DFT results

Mg_Ni substitutional defect at the (110) twin boundary of MnP-type NiSi, with 1.47 solute atoms per square nanometre | r2SCAN + Landauer transport (remark: this method missed its lab check on pure metals' clean boundaries; may not be converged) | ΔRA relative to the clean boundary: 0.030 fΩ m² | areal resistance: 1.20 fΩ m² | electron reflection coefficient R (mean): 42.1 % | area-normalized Landauer conductance: 0.3504 ×10¹⁵ S/m²
BBB/Rh(111) | optB88-vdW//rev-vdW-DF2 (remark: the same calculation in rev-vdW-DF2 missed its lab check) | formation energy with BH₃(g) and H₂(g) as reference states: -3.38 eV
amorphous InGaZnO₄, O atom (neighbours In at 2.16 Å (which has 6 O), In at 2.19 Å (6 O), In at 2.20 Å (4 O), In at 2.24 Å (6 O); 3.47 Å from the defect) at interstitial H (charge -1; as H on metal; nearest metals Zn at 1.8 Å, In at 1.8 Å, In at 2.6 Å, In at 3.2 Å and Ga at 3.3 Å) | HSE06 ΔSCF on r2SCAN geometries (remark: not checked against measurements; a learned potential made the glass; usually not the lowest form at this charge; includes a lasting rearrangement of the glass; without the cell's charged background, about 0.2 eV higher per unit of positive charge) | O 1s BE shift vs. mean O BE of the defect-free film: -0.55 eV
a free-standing (011) film of 8 cation layers cut from monoclinic (P21/c) HfO2, with 1 × (O added as a peroxide) on each face per 37 Å² cell | HSE06 on r2SCAN+rVV10 geometries (remark: not checked against measurements) | surface energy γ (mean of both faces, relative to the crystal and free O2 at 0 K): 1.71 J m⁻² | energy measured from the monoclinic (P21/c) bulk and a reservoir of free O₂ at 0 K: 496.6 meV per cation | ΔE per O added as peroxide (from bare film + O₂, ΔE < 0 favourable): 0.228 eV | absolute vacuum-level difference between the two surfaces: 0.00 eV | ionization potential change ΔI compared with the bare slab (bulk valence band top to vacuum level, both faces averaged): 1.41 eV
1H-WS₂ monolayer, free-standing, with one top-side S point vacancy and one Na atom, adsorption site on approach from below | r2SCAN+rVV10 | net atomic charge of Na from Bader analysis: 0.91 e | Hirshfeld-partitioned spin magnetization on Na: 0.00 μB | net magnetic moment (spin): 1 μB | shortest Na-S distance: 2.73 Å
β-Si₃N₄(0001) surface with 6.0 NH₂/nm² and 6.0 NH/nm², reaction N-H* + InMe3 → N-InMe2* + CH4 (first ligand exchange), 1.50 nm² slab cell | r2SCAN+rVV10 | net Bader charge of the reacting N atom at the saddle point: -1.71 e | net Bader charge of the reacting H atom at the saddle point: 0.38 e | net Bader charge of the reacting In atom at the saddle point: 1.36 e | net Bader charge of the reacting C atom at the saddle point: -0.42 e
amorphous In-Ga-O with In:Ga = 1:2, Ga atom (bonded to 5 O; 3.66 Å from the defect) at an O vacancy (charge +2; the missing O was bonded to 2 In and 2 Ga; nearest metals In at 2.1 Å, Ga at 2.4 Å, Ga at 2.5 Å, In at 2.5 Å and Ga at 3.6 Å) | LAK on r2SCAN geometries (remark: such values missed their lab check; a learned potential made the glass) | ⁷¹Ga C_Q: 13.3 MHz
Σ9(114)[11̄0] STGB in an fcc gold bicrystal | DFT (r2SCAN) (remark: this method missed its lab check; a lower structure may exist; may depend on the cell's size) | GB energy: 0.273 J m⁻² | interfacial excess volume per unit area: 0.15 Å